{"compound": "InSbSe", "system": "point defect Pb_Sb (site 2 of 2) in a sheet, 1 in 12", "method": "DFT-HSE06", "remark": "doubtful", "electron affinity (EA) [eV]": 4.70}
{"compound": "B6As5Sb", "space_group": "Pm", "system": "point defect Al_B (site 6 of 6), 1 in 24", "method": "DFT-PBEsol", "calculated largest energy gap near the Fermi level [eV]": 0.776, "calculated electronic gap between occupied and empty levels [eV]": 0.776}
{"compound": "PdCaAs2", "space_group": "P21/m", "method": "DFT-r2SCAN", "unit-cell edge length a [angstrom]": 4.262, "lattice constant b [angstrom]": 4.683, "unit-cell edge length c [angstrom]": 8.614}
{"compound": "(010) Cr3V4 surface", "space_group": "Cm", "system": "4.3 Å film", "method": "DFT-PBEsol", "calculated band gap E_g [eV]": 0.00}